Computed values

| Crystal | System | Functional | Remark | Result |
|---|---|---|---|---|
| gaseous ScF3 | name: scandium trifluoride | ωB97M-V//ωB97X-D3(BJ) | - | IE_ad 12.98 eV |
| gaseous Mg(NMe2)(OH) | name: (dimethylamido)(hydroxo)magnesium | ωB97M-V//ωB97X-D3(BJ) | not checked against measurements; a structure keeps a stray imaginary mode | IE_ad 7.34 eV |
| gaseous ZnCl(NHMe2) | name: chloro(dimethylamine)zinc | ωB97M-V//ωB97X-D3(BJ) | not checked against measurements | IE_ad 5.82 eV |
| gaseous Hf(SiH3)3 | name: tris(silyl)hafnium | ωB97M-V//ωB97X-D3(BJ) | not checked against measurements | IP_ad (cation rearranges during geometry optimization) 6.60 eV |